Computed values

formula, system, method, remark, relaxation volume in charge state +3 with the Fermi level at the valence band maximum [Å³], "relaxation volume for q = +3, EF at the CBM [Å³]"
wurtzite GaN, "interstitial As atom (As_{i}), minimum-energy geometry along the jump path", PBEsol, a rival form or path lies close; not checked against measurements, 22.9, 39.7